{"compound": "dissociative (e,2e) ionization of gas-phase InF(NH2)2 to NH2⁺ and neutral InF(NH2)", "method": "ωB97M-V//ωB97X-D3(BJ)", "remark": "not checked against measurements", "thermochemical threshold at 0 K [eV]": 14.11}
{"compound": "the gas-phase ion-pair formation e⁻ + NiOBr → NiO⁺ + Br⁻ + e⁻", "method": "PBE0-D3(BJ)//ωB97X-D3(BJ)", "remark": "not checked against measurements", "thermochemical threshold at 0 K [eV]": 8.94}
{"compound": "gas-phase DI channel e⁻ + InBr3 → 2e⁻ + InBr2⁺ + Br", "method": "B2GP-PLYP-D3(BJ)//ωB97X-D3(BJ)", "remark": "not checked against measurements", "thermochemical threshold at 0 K [eV]": 10.92}
{"compound": "gas-phase dissociative electron attachment e⁻ + Ge(SiMe3)Cl3 → GeCl3 + SiMe3⁻", "method": "ωB97M-V//ωB97X-D3(BJ)", "remark": "not checked against measurements", "thermochemical threshold at 0 K [eV]": 2.53}
{"compound": "gas-phase dissociative electron attachment e⁻ + GeMe2I2 → GeMeI2 + CH3⁻", "method": "r²SCAN-D4//ωB97X-D3(BJ)", "remark": "not checked against measurements", "thermochemical threshold at 0 K [eV]": 3.01}
{"compound": "gas-phase dissociative ionization e⁻ + SiF3(OtBu) → SiF2(OtBu)⁺ + F + 2 e⁻", "method": "B2GP-PLYP-D3(BJ)//ωB97X-D3(BJ)", "remark": "not checked against measurements", "thermochemical threshold at 0 K [eV]": 14.37}
{"compound": "gas-phase electron-impact dissociative ionization PdCl2 + e⁻ → Cl⁺ + PdCl + 2e⁻", "method": "B2GP-PLYP-D3(BJ)//ωB97X-D3(BJ)", "remark": "not checked against measurements", "thermochemical threshold at 0 K [eV]": 15.00}
{"compound": "dissociative ionization of gaseous SnH(NH2)2 to SnH(NH2)⁺ + NH2 + 2e⁻ by electron impact", "method": "PBE0-D3(BJ)//ωB97X-D3(BJ)", "remark": "not checked against measurements", "thermochemical threshold at 0 K [eV]": 10.01}
{"compound": "the gas-phase dissociative electron attachment e⁻ + SiF3(OAc) → SiF3 + OAc⁻", "method": "r²SCAN-D4//ωB97X-D3(BJ)", "remark": "not checked against measurements", "thermochemical threshold at 0 K [eV]": 2.04}
{"compound": "gas-phase dissociative electron capture by [TaCl5(thf)] producing [TaCl5]⁻ and neutral tetrahydrofuran", "system": "thf: tetrahydrofuran", "method": "B2GP-PLYP-D3(BJ)//ωB97X-D3(BJ)", "remark": "not checked against measurements", "thermochemical threshold at 0 K [eV]": -1.23}
{"compound": "O⁻ formation via the gas-phase ion-pair process ZrO + e → O⁻ + Zr⁺ + e", "method": "CCSD(T)//ωB97X-D3(BJ)", "remark": "not checked against measurements; some of this molecule's thresholds have a large triples correction; a ground state's spin is unsure; an atom's spin-orbit lowering may be too small", "thermochemical threshold at 0 K [eV]": 13.07}
{"compound": "gas-phase dissociative electron attachment e⁻ + MgH(NHMe) → Mg(NHMe)⁻ + H", "method": "CCSD(T)//ωB97X-D3(BJ)", "remark": "not checked against measurements", "thermochemical threshold at 0 K [eV]": 1.87}
{"compound": "gas-phase dissociative ionization e⁻ + LaCl2(NEtMe) → LaCl(NEtMe) + Cl⁺ + 2 e⁻", "method": "ωB97M-V//ωB97X-D3(BJ)", "remark": "not checked against measurements", "thermochemical threshold at 0 K [eV]": 18.51}
{"compound": "electron-impact fragmentation of Co(CO)4 gas into the anion Co(CO)3⁻ and the cation CO⁺", "method": "ωB97M-V//ωB97X-D3(BJ)", "remark": "not checked against measurements; far from the other functionals; the double hybrid and the other functionals disagree", "thermochemical threshold at 0 K [eV]": 14.01}
{"compound": "the gas-phase ion-pair formation e⁻ + Ga(OEt)2 → Ga(OEt)⁺ + OEt⁻ + e⁻", "method": "PBE0-D3(BJ)//ωB97X-D3(BJ)", "remark": "not checked against measurements", "thermochemical threshold at 0 K [eV]": 8.68}
{"compound": "gas-phase dissociative electron attachment e⁻ + AlMe(NMe2) → AlMe + NMe2⁻", "method": "CCSD(T)//ωB97X-D3(BJ)", "remark": "not checked against measurements", "thermochemical threshold at 0 K [eV]": 1.89}
{"compound": "gas-phase dissociative ionization e⁻ + Mg(NH2)(OiPr) → Mg(NH2)⁺ + OiPr + 2 e⁻", "method": "r²SCAN-D4//ωB97X-D3(BJ)", "remark": "not checked against measurements", "thermochemical threshold at 0 K [eV]": 11.08}
{"compound": "gas-phase dissociative electron attachment e⁻ + GeH2(PMe3) → GeH(PMe3) + H⁻", "method": "B2GP-PLYP-D3(BJ)//ωB97X-D3(BJ)", "remark": "not checked against measurements", "thermochemical threshold at 0 K [eV]": 2.37}
{"compound": "gas-phase dissociative electron attachment e⁻ + Co(MeCp) → Co + MeCp⁻", "method": "CCSD(T)//ωB97X-D3(BJ)", "remark": "not checked against measurements", "thermochemical threshold at 0 K [eV]": 1.67}
{"compound": "gas-phase dissociative electron attachment e⁻ + BMe2(NMe2) → BMe(NMe2)⁻ + CH3", "method": "PBE0-D3(BJ)//ωB97X-D3(BJ)", "remark": "not checked against measurements", "thermochemical threshold at 0 K [eV]": 4.45}
{"compound": "gas-phase dissociative electron attachment e⁻ + AlH3(NEtMe2) → AlH3⁻ + NEtMe2", "method": "ωB97M-V//ωB97X-D3(BJ)", "remark": "not checked against measurements", "thermochemical threshold at 0 K [eV]": 1.08}
{"compound": "dissociative (e,2e) ionization of gas-phase FSO3H to OH⁺ and neutral SO2F", "system": "parent molecule: fluorosulfonic acid", "method": "B2GP-PLYP-D3(BJ)//ωB97X-D3(BJ)", "remark": "not checked against measurements", "thermochemical threshold at 0 K [eV]": 16.72}
{"compound": "gas-phase electron-impact dissociative ionization ReOF5 + e⁻ → F⁺ + ReOF4 + 2e⁻", "method": "ωB97M-V//ωB97X-D3(BJ)", "remark": "not checked against measurements", "thermochemical threshold at 0 K [eV]": 20.01}
{"compound": "the gas-phase dissociative ionization e⁻ + TeS → Te + S⁺ + 2 e⁻", "method": "CCSD(T)//ωB97X-D3(BJ)", "remark": "not checked against measurements", "thermochemical threshold at 0 K [eV]": 13.38}